Simulation summary

We ran PW91 on Na8Ti3SnO12 (space group No. 5) (remark: doubtful: it includes the strain energy of another functional's geometry) and found that its ΔH_mix relative to Na2TiO3 (C2/c) and Na2SnO3 (C2/c) is 14.29 meV per atom.